First-principles data

In2O3 with an amorphous structure, In atom (with a share of the trapped electrons; neighbours O at 2.12, 2.15 and 2.22 Å; nearest metal In at 2.82 Å; 1.8 Å from the defect) at an O vacancy with one H 2.6 Å away (charge -1; as H on metal; the missing O was bonded to 4 In; the metals nearest to the vacant site are In at 1.8 Å, In at 2.1 Å, In at 2.3 Å, In at 3.0 Å and In at 3.9 Å)
functional: HSE06 on r²SCAN geometries
remark: such values missed their lab check, which had only other elements; a learned potential made the glass; it may ionize in a larger cell; metals trap two of the electrons, and in HSE06 such forms are almost never as stable as charge +1
quadrupole coupling C_Q of ¹¹⁵In: -289 MHz
field-gradient asymmetry η: 0.29

aqueous Si–N bond cleavage in Si(NH2)(OH)2-NH2 (Si3N4 cluster model) by H2O with the assistance of H3PO4, associative attack at 1 molar etchant, with 3 more water molecules included explicitly
functional: ωB97M-V/SMD//B3LYP-D4
remark: this method missed its lab check
electronic energy of the third transition state relative to the separated reactants (Si-N breaks): -106.9 kJ/mol

amorphous In-Zn-O with In:Zn = 1:1, O atom (bonded to 4 In; 3.68 Å from the defect) at an O vacancy holding one H (charge +1; as H on metal; the missing O was bonded to 2 In and 2 Zn; nearest metals Zn at 1.9 Å, In at 2.1 Å, Zn at 2.6 Å, In at 3.0 Å and In at 3.6 Å)
functional: DFT-r2SCAN
remark: such values missed their lab check; a learned potential made the glass
quadrupole coupling C_Q of ¹⁷O: -2.51 MHz
field-gradient asymmetry η: 0.88

alpha-quartz GeO2 [P3121], interstitial Hf, in the lowest form on its migration path
functional: DFT-r2SCAN
remark: a rival form or path lies close; an unsure charge correction; not checked against measurements
relaxation volume (charge +4, Fermi level at the valence band top): -10.0 Å³
relaxation volume (charge +4, Fermi level at the conduction band bottom): 16.6 Å³

oxygen vacancy in amorphous indium–magnesium oxide (In:Mg atomic ratio 5:1), per-site values, averaged
functional: DD-PBE0 + transition-state theory with r²SCAN prefactors
remark: a learned potential made the glass; not checked against measurements; only 6 of 24 sites gave a value; in r2SCAN it would probably ionise first at most sites; a larger cell would probably lower r2SCAN's barrier at most sites
log10 of the lowest-barrier hop's rate per second (charge 0, the vacancy moves, at 100 °C): -7.9
log10 of the lowest-barrier hop's rate per second (charge 0, the vacancy moves, at 250 °C): -1.7
log10 of the lowest-barrier hop's rate per second (charge 0, the vacancy moves, at 400 °C): 1.7

the gas-phase oxidative addition Mo(CH2CHCH2)Cp(CO) + HI → MoH(CH2CHCH2)CpI(CO)
functional: ωB97X-D3(BJ)
remark: the path may end in a higher isomer of the product
reaction entropy at 298 K and 1 bar: -158.7 J/(mol K)
zero-point contribution to the reaction enthalpy: 16.3 kJ/mol

the reaction CH3OH* → CH3* + OH* on Ir(111) precovered with 1.9 acac per nm², 1.61 nm² cell, acac: acetylacetonate
functional: rev-vdW-DF2
remark: this method missed its lab check on clean surfaces' barriers; the barrier may be too high, as the path starts above the reactants' lowest state; only an estimate, as no saddle converged
activation barrier from the adsorbed reactant: 2.05 eV
reverse activation barrier from the separately adsorbed products: 2.16 eV
energy of the transition state relative to the gas-phase reactant: 1.24 eV

wurtzite GaN [P63mc], Cr on Ga's site, neutral, 3 unpaired electrons
functional: DFT-PBEsol
remark: from a small supercell, whose images affect the defect strongly
distance from Cr to N (the nearest N): 1.93 Å
distance from Cr to N (the 2nd nearest N): 1.94 Å
distance from Cr to N (the 3rd nearest N): 1.95 Å
distance from Cr to N (the 4th nearest N): 1.96 Å